Computed values

| Crystal | Space group | Case | Method | Remark | Result |
|---|---|---|---|---|---|
| corundum (Al₂O₃) | - | Zn–vacancy defect pair (Zn_Al–V_O), charge state +1 | DFT (r2SCAN) | - | Bader partial charge q on one aluminum atom lying 2.9 Å from the defect center 2.50 e; partial charge q from Bader analysis of one O atom 3.0 Å away from the defect center, the lower in signed value of 2 types there -1.68 e; Bader charge of one O atom 3.0 Å from the defect center (higher value of the 2 types at that distance) -1.62 e; Bader partial charge q on one aluminum atom lying 3.2 Å from the defect center 2.52 e; Bader partial charge q on one oxygen atom lying 3.2 Å from the defect center -1.69 e; Bader partial charge q on one oxygen atom lying 3.4 Å from the defect center -1.69 e |
| interstitial Al atom in normal-density a-SiO₂ generated by bond switching | - | defect charge 0, ensemble average over cells | DFT (r2SCAN) | the glass is a bond-switching model | Bader charge of Al at the start of migration 2.51 e; initial-state total magnetic moment for migration 1 Bohr magnetons; nearest-neighbor distance of Al in the initial state of migration 1.71 Å; initial-state strain energy of the glass matrix for migration 10.99 eV |
| excess Al atom in non-crystalline ZrSiO₄ | - | defect charge +1, ensemble average over cells | DFT (r2SCAN) | a learned potential made the glass; charge or spin leaves the guest in some cells | Bader atomic charge of Al at the TS of the hop 1.84 e; total spin moment at the transition state (TS) of the hop 0 Bohr magnetons; dNN(Al) at the migration transition state 1.96 Å; glass strain energy at the top of the migration barrier 5.33 eV |
| amorphous Al2O3 between Pt(111) electrodes | - | Al atom (bonded to 4 O at 1.75 to 1.81 Å; 5.4 Å into the amorphous Al2O3 from the electrode's outer plane) in a stack | DFT (r2SCAN) | one small model of the interface | ground-state QTAIM charge of Al 2.58 e; number of electrons gained by the core-ionized atom in bands within ~1 eV of EF 0.00 |
| Ge | - | Al–H defect pair (Al_Ge–Hᵢ), at the measured lattice, charge 0, atom: Al with 1 H at 1.69 Å and 3 Ge at 2.41 to 2.43 Å, part of the defect | DFT (r2SCAN) | - | Al Bader charge q (ground state) 1.87 e |
| bare Cu(111) slab | - | Al atom (bonded to 3 C, and to 3 Cu of the surface) of intact adsorbed AlEt3, surface coverage 1.14 nm⁻² | r2SCAN on r2SCAN+rVV10 geometries | - | ground-state QTAIM charge of Al 2.14 e; Bader charge on Al in the core-hole state, including the charge of the hole 1.59 e; core-hole-induced increase in the adsorbate's Bader electron count (overestimates CT) 1.17 |
| hydrogen-passivated Si(100)-2×1 surface with a single H on every dimer atom | - | Al atom (in C6H19AlN3; bonded to 3 N, and to Si of the surface) of reacted Al(NMe2)3 (turned into C6H19AlN3 (with H from the slab, on Si)), surface coverage 0.85 nm⁻² | r2SCAN on r2SCAN+rVV10 geometries | other products may be lower | ground-state QTAIM charge of Al 2.31 e; Bader charge on Al in the core-hole state, including the charge of the hole 1.96 e; core-hole-induced increase in the adsorbate's Bader electron count (overestimates CT) 0.91 |
| NbN | P6̄m2, no. 187 | Al dopant on a N site (Al_N) | DFT (r2SCAN) | - | net Bader charge of aluminum 1.42 e; μ(Al) 0.0 Bohr magnetons; relaxation volume ΔV_rel 12.8 Å^3; minimum Al-Nb distance 2.37 Å; minimum Al-N distance 2.93 Å |
| bare AlN(10-10) | - | surface Al atom (bonded to 3 N, and to C of the adsorbate; 0.1 Å below the adsorbate-free surface's top heavy atom) beside reacted SiMe4 (split into C3H9Si (on Al and N) and CH3 (on Al)), coverage 1.08 per nm² | r2SCAN on r2SCAN+rVV10 geometries | other products may be lower | ground-state QTAIM charge of Al 2.38 e; Bader charge on Al in the core-hole state, including the charge of the hole 2.62 e |
| bare Al(111) slab | - | surface Al atom (bonded to 9 Al, and to Cl of the adsorbate; 0.1 Å above the adsorbate-free surface's top heavy atom) beside reacted SiCl4 (split into Cl3Si (on Al) and Cl (on Al)), surface coverage 0.91 nm⁻² | r2SCAN on r2SCAN+rVV10 geometries | other products may be lower | ground-state QTAIM charge of Al 0.33 e; Bader charge on Al in the core-hole state, including the charge of the hole -0.98 e |
| dried amorphous SiO2, with strained, exposed Si and 1.4 free OH per nm² | - | Al atom (bonded to 2 C, and to O of the surface) of intact adsorbed AlMe3, coverage 0.69 per nm² | r2SCAN on r2SCAN+rVV10 geometries | one small patch, and a learned potential made the glass; the surface is metastable, as it has a lower form; partly dissociated, with a bond stretched by over 18%; at best metastable, as a reacted form is lower | ground-state QTAIM charge of Al 2.32 e; Bader charge on Al in the core-hole state, including the charge of the hole 2.42 e; core-hole-induced increase in the adsorbate's Bader electron count (overestimates CT) 0.17 |
| excess Al atom in non-crystalline TaN | - | atom relaxed after insertion at the largest voids, unweighted mean over sites | DFT (r2SCAN) | a learned potential made the glass | electrons lost by Al at its resting site (Bader analysis) 2.10 e; atoms-in-molecules (AIM) volume of Al at its stable site 5.7 Å^3; magnetic moment of Al at rest 0.0 Bohr magnetons; equilibrium distance between Al and the closest atom 1.89 Å |
| bare RuAl(110) | - | Al atom (bonded to 3 N, and to 2 Ru and Al of the surface) of intact adsorbed Al(NMe2)3, coverage 1.00 per nm² | r2SCAN on r2SCAN+rVV10 geometries | - | ground-state QTAIM charge of Al 2.21 e; Bader charge on Al in the core-hole state, including the charge of the hole 1.81 e; core-hole-induced increase in the adsorbate's Bader electron count (overestimates CT) 1.25 |
| an extra Al atom in amorphous Sc2O3 | - | charge +3, mean over cells' lowest sites | DFT (r2SCAN) | a learned potential made the glass | Al Bader charge 2.56 e; total spin moment of the cell 0 Bohr magnetons |
| Al/GaSe monolayer with one upper-face Se monovacancy (one Al atom, no substrate) | - | as adsorbed, bottom-side approach | r2SCAN+rVV10 | - | Al Bader charge 0.79 e; Al magnetic moment (Hirshfeld) 0.00 Bohr magnetons; total spin moment of the cell 1 Bohr magnetons; shortest Al-Se distance 2.80 Å |
| VN | P6̄m2, no. 187 | vacancy-mediated Al diffusion, V-site substitutional–vacancy pair, vacancy also on the V site | DFT (r2SCAN) | a structure wasn't relaxed in its final electronic state | aluminum Bader net charge in the minimum-energy state 2.49 e; Al magnetic moment in the lowest-energy configuration 0.02 Bohr magnetons; relaxation volume in the lowest-energy state -1.2 Å^3; nearest aluminum-nitrogen separation in the lowest-energy state 2.02 Å; nearest aluminum-vanadium separation in the lowest-energy state 2.62 Å |
| BN | F4̄3m, no. 216 | Al_B at the (111) intrinsic stacking fault, charge state 0 | DFT (r2SCAN) | - | Bader charge of Al at the site nearest the fault plane 2.52 e; distance between aluminum and its closest atom, for Al on the site nearest the fault plane 1.755 Å; QTAIM charge of Al at a site remote from the fault 2.51 e; shortest bond length of Al in the bulk-like region away from the fault 1.748 Å; relaxation volume Ω_rel in the bulk-like region distant from the fault 8.3 Å^3 |
| MoSi2 | I4/mmm | Al migration by the vacancy mechanism, on Si's site, paired with a vacancy of Si | DFT (r2SCAN) | - | QTAIM (Bader) net atomic charge of Al at the saddle point 1.93 e; transition-state aluminum magnetic moment 0.0 Bohr magnetons; defect relaxation volume in the saddle-point configuration 1.5 Å^3; d_min(Al-Si) at the TS 2.57 Å; d_min(Al-Mo) at the TS 2.65 Å |
| pristine β-Si₃N₄(0001) | - | Al atom (bonded to 3 Cl, and to N of the surface) of intact adsorbed AlCl3, surface coverage 0.67 nm⁻² | r2SCAN on r2SCAN+rVV10 geometries | the surface is metastable, as it has a lower form; at best metastable, as a reacted form is lower | ground-state QTAIM charge of Al 2.39 e; Bader charge on Al in the core-hole state, including the charge of the hole 2.58 e; core-hole-induced increase in the adsorbate's Bader electron count (overestimates CT) 0.31 |
| TiN(001)/a-Al₂O₃/TiN(001) MIM structure | - | Al atom (bonded to 6 O at 1.87 to 2.19 Å; 3.9 Å into the amorphous Al2O3 from the electrode's outer plane) in a stack | DFT (r2SCAN) | one small model of the interface; the stack has a lower, rebuilt form | ground-state QTAIM charge of Al 2.60 e; number of electrons gained by the core-ionized atom in bands within ~1 eV of EF 0.03 |
| clean NiAl(110) | - | surface Al atom (bonded to 6 Ni and 2 Al, and to O of the adsorbate; 0.2 Å above the adsorbate-free surface's top heavy atom; one of 2 alike) beside intact adsorbed Ti(OMe)4, surface coverage 1.08 nm⁻² | r2SCAN on r2SCAN+rVV10 geometries | - | ground-state QTAIM charge of Al 1.84 e; Bader charge on Al in the core-hole state, including the charge of the hole 0.52 e |
| TaN | P6̄m2, no. 187 | vacancy-mediated Al diffusion, substituting for N, as a complex with a vacant N site | DFT (r2SCAN) | - | aluminum Bader net charge in the minimum-energy state 1.55 e; Al magnetic moment in the lowest-energy configuration 0.0 Bohr magnetons; relaxation volume in the lowest-energy state 13.6 Å^3; nearest aluminum-tantalum separation in the lowest-energy state 2.34 Å; nearest aluminum-nitrogen separation in the lowest-energy state 2.94 Å |
| excess Al atom in non-crystalline Y₂O₃ | - | charge state q = +1, lowest-energy site per supercell, averaged over supercells | DFT (r2SCAN) | a learned potential made the glass; charge or spin leaves the guest in some cells | Al Bader charge 2.00 e; total spin moment of the cell 0 Bohr magnetons |
| Al₃Sc | Pm3̄m, no. 221 | Al_Sc at the (111) CTB, mirror twin | r2SCAN (VASP) | - | Bader charge of Al at the site nearest the fault plane 0.2 e; d_min(Al–Al) at the site nearest the fault plane 2.814 Å; distance of the Al atom from its nominal position when occupying the site nearest the fault plane 0.00 Å; QTAIM charge of Al at a site remote from the fault 0.2 e; nearest-neighbor Al–Al distance far from the fault 2.830 Å; distance of the Al atom from its ideal site in the bulk-like region far from the fault 0.02 Å |
| bare NiSi(010), in the setting Pnma, whose b is the shortest axis | - | Al atom (in AlCl2; bonded to 2 Cl, and to 2 Si of the surface) of reacted AlMeCl2 (split into AlCl2 (on Ni and Si) and CH3 (on Si)), coverage 0.89 per nm² | r2SCAN on r2SCAN+rVV10 geometries | the thin slab distorts; the surface is metastable, as it has a lower form; other products may be lower | ground-state QTAIM charge of Al 2.10 e; Bader charge on Al in the core-hole state, including the charge of the hole 1.09 e; core-hole-induced increase in the adsorbate's Bader electron count (overestimates CT) 1.79 |
| an extra Al atom in amorphous MgSiO3 | - | charge +3, mean over cells | DFT (r2SCAN) | a learned potential made the glass | Bader atomic charge of Al at the TS of the hop 2.59 e; total spin moment at the transition state (TS) of the hop 0 Bohr magnetons; dNN(Al) at the migration transition state 1.76 Å; glass strain energy at the top of the migration barrier 8.57 eV |
| Mo2C | Pbcn | Al on C's site | DFT (r2SCAN) | - | net Bader charge of aluminum 1.27 e; μ(Al) 0.0 Bohr magnetons; relaxation volume ΔV_rel 13.5 Å^3; minimum Al-Mo distance 2.30 Å |
| Ti₂CN | I4₁/amd, no. 141 | interstitial Al (Alᵢ), alloy with ordered site occupancies | DFT (r2SCAN) | - | net Bader charge of aluminum 2.37 e; μ(Al) 0.0 Bohr magnetons; relaxation volume ΔV_rel 19.5 Å^3; minimum Al-N distance 1.82 Å; minimum Al-C distance 1.89 Å; minimum Al-Ti distance 2.24 Å |
| excess Al atom in non-crystalline Ti₃₈B₂₅N₃₇ | - | atom relaxed after insertion at the largest voids, unweighted mean over sites | DFT (r2SCAN) | a learned potential made the glass | Bader charge of Al at the saddle point of the lowest-barrier hop 1.91 e; Bader volume of Al at the saddle point of the lowest-barrier hop 7.2 Å^3; magnetic moment of Al at the easiest hop's saddle 0.0 Bohr magnetons; distance between Al and the closest neighboring atom at the saddle point of the lowest-barrier jump 1.86 Å |
| excess Al atom in non-crystalline In₂O₃ | - | charge state q = +3, lowest-energy site per supercell, averaged over supercells | DFT (r2SCAN) | a learned potential made the glass | Al Bader charge 2.57 e; total spin moment of the cell 0 Bohr magnetons |
| Al single atom + V_S(top) in free-standing 1T-HfS₂ monolayer | - | as adsorbed, bottom-side approach | r2SCAN+rVV10 | - | Al Bader charge 0.96 e; Al magnetic moment (Hirshfeld) 0.00 Bohr magnetons; total spin moment of the cell 1 Bohr magnetons; shortest Al-S distance 2.61 Å |
| TiN | Fm3̄m, no. 225 | Al dopant on a N site (Al_N) | DFT (r2SCAN) | - | net Bader charge of aluminum -0.16 e; μ(Al) 0.0 Bohr magnetons; relaxation volume ΔV_rel 13.0 Å^3; minimum Al-Ti distance 2.30 Å |